Compound, Symmetry, Case, Theory, Remark, Heat of solution with respect to the pure elemental solute [eV]
rhombohedral Ca2 Ga2 Zn15, R-3m, dilute-limit La incorporation, r2SCAN, it replaces Ca; with a chemical potential of -1.33 eV for the replaced atom, -2.15
rhombohedral S2 Sc4 Se1, R-3m, dilute-limit Hf incorporation, r2SCAN, it replaces Sc; with a chemical potential of 0.0 eV for the replaced atom, 0.68